{"compound": "MgIrPtIn", "space_group": "F4̄3m", "method": "r²SCAN", "interband ε2 (3 eV)": 11, "interband ε2 (5 eV)": 7.3}
{"compound": "CaCoSi3", "space_group": "Cmmm", "method": "r²SCAN", "interband ε2 (0.5 eV)": 49, "interband ε2 (0.75 eV)": 32, "interband ε2 (1 eV)": 20, "interband ε2 (1.25 eV)": 16, "interband ε2 (1.5 eV)": 12, "interband ε2 (2 eV)": 8.4}
{"compound": "CaY", "space_group": "R-3m", "method": "r²SCAN", "interband ε2 (0.5 eV)": 44, "interband ε2 (0.75 eV)": 32, "interband ε2 (1 eV)": 28, "interband ε2 (1.25 eV)": 25, "interband ε2 (1.5 eV)": 19, "interband ε2 (2 eV)": 13}
{"compound": "PtAlSn", "space_group": "F4̄3m", "method": "r²SCAN", "interband ε2 (0.5 eV)": 36, "interband ε2 (0.75 eV)": 10, "interband ε2 (1 eV)": 4.9, "interband ε2 (1.25 eV)": 3.5, "interband ε2 (1.5 eV)": 3.7, "interband ε2 (2 eV)": 4.0}
{"compound": "UNi₄Al", "space_group": "F4̄3m", "method": "r²SCAN", "interband ε2 (0.5 eV)": 66, "interband ε2 (0.75 eV)": 40, "interband ε2 (1 eV)": 41, "interband ε2 (1.25 eV)": 45, "interband ε2 (1.5 eV)": 26, "interband ε2 (2 eV)": 22}
{"compound": "Mg₃AgZn₈", "space_group": "R3m", "method": "r²SCAN", "interband ε2 (3 eV)": 12, "interband ε2 (5 eV)": 2.3}
{"compound": "Pd₅Au₆Bi", "space_group": "Immm", "method": "r²SCAN", "interband ε2 (3 eV)": 10, "interband ε2 (5 eV)": 6.1}
{"compound": "SrMg₃In₄", "space_group": "P4/mmm", "method": "r²SCAN", "interband ε2 (3 eV)": 8.1, "interband ε2 (5 eV)": 2.5}